Calculated properties

Q: What does r2SCAN+rVV10 give for the reaction O-H* + Ru(tmm)(CO)3 → O-Ru(CO)3(tmm·H)* (Ru(tmm)(CO)3 = tricarbonyl(trimethylenemethane)ruthenium) on dehydrated surface of amorphous SiO$_2$ bearing strained, exposed Si centers and 1.4 free OH groups per square nanometer (slab cell with a surface area of 1.45 nm²) (remark: one patch of a glass that a learned potential made; the saddle covers only part of the step; the saddle may be that of another motion; the slab has a lower form)?
A: The H–C separation at the saddle point for the bond that forms is 1.91 Å, the Ru–O separation at the saddle point for the bond that forms is 2.76 Å, the d$_{TS}$(O–H) of the bond cleaved in the reaction is 0.99 Å, the lower bound on the imaginary frequency of the transition state is 57 cm^-1 and the zero-point energy of the transition state less that of the separated reactants is -0.03 eV.

Q: What does r2SCAN+rVV10 give for the reaction O-H* + HfCp(OMe)3 → O-Hf(OMe)3* + CpH (HfCp(OMe)3 = (cyclopentadienyl)trimethoxohafnium) on a-HfO$_2$ (6.7 OH/nm²) (slab cell with a surface area of 1.19 nm²) (remark: one patch of a glass that a learned potential made)?
A: The H–C separation at the saddle point for the bond that forms is 1.34 Å, the Hf–O separation at the saddle point for the bond that forms is 2.05 Å, the d$_{TS}$(O–H) of the bond cleaved in the reaction is 1.31 Å and the lower bound on the imaginary frequency of the transition state is 1009 cm^-1.